First-principles data

When Cu6Ca6AsP3Sb2 (P-6, #174) is calculated with N12 (remark: doubtful: it includes the strain energy of another functional's geometry), the mixing energy relative to Ca3Cu3As2Sb and Ca3Cu3P2Sb in the P-62m structure is 0.758 meV per atom.